DFT results

[optB88-vdW//rev-vdW-DF2] Ru(10-15) with adsorbed CHCHCC (remark: the same calculation in rev-vdW-DF2 missed its lab check): formation energy (against CH4(g) and H2(g)) = 3.70 eV
[DD-PBE0] (O2)_i in a-InGaZnO4 (270 K/ps quench), for EF at the CB minimum and a reservoir of O2 gas, at the edge of a void where it settles at charge 0 as triplet O2, one O having zero metal coordination and its partner attached to In at 2.59 Å (remark: a learned potential made the glass; not checked against measurements, and a related check on crystals missed; without dispersion; one site in one model): formation energy (charge 0) = 0.71 eV, formation energy (charge -1) = -0.77 eV, formation energy (charge -2) = -1.27 eV
[r2SCAN] self-trapped-hole peroxide state (q = +2) in a-In-Ga-Zn-O with In:Ga:Zn = 4:1:1, in the few-Å vicinity of a VBM O atom, initially threefold coordinated (Zn 1.92 Å, Zn 1.92 Å, In 2.04 Å), electron chemical potential at the CBM, w.r.t. the pristine film (remark: a learned potential made the glass; not checked against measurements, and a related check on crystals missed; one site in one model): formation energy (charge +2) = 2.36 eV
[rev-vdW-DF2] cyclo[C(C)CCHCHCH] adsorbed on Ni/Si-terminated NiSi(111) (remark: this method missed its lab check; the surface itself rearranges): formation energy (against CH4(g) and H2(g)) = 7.19 eV